* RbPbP (P3m1): r²SCAN+rVV10 shifted to the HSE06 gap refractive index for 589 nm light polarised normal to the c axis 3.81, refractive index along the c axis at 589 nm 2.75
* RbHg(OCN)<sub>3</sub> (Pnma, #62): r²SCAN energy above the convex hull 188 meV atom⁻¹, E<sub>coh</sub> per atom 4.89 eV per atom, volumetric mass density 3.55 g/cm3, energy of formation including the spin-orbit interaction -0.626 eV per atom
* C<sub>2</sub>H<sub>9</sub>N<sub>4</sub>O<sub>5</sub>P (P-1, #2): r²SCAN+rVV10 G-modulus 7.0 GPa, Young's modulus E 18.9 GPa, Poisson's coefficient ν 0.35, volumetric mass density 1.72 g/cm3, bulk modulus under hydrostatic loading 17.0 GPa, universal anisotropic index 5.3
* ZrFeSb (P6<sub>3</sub>mc, #186): r²SCAN heat of formation -0.4 eV per atom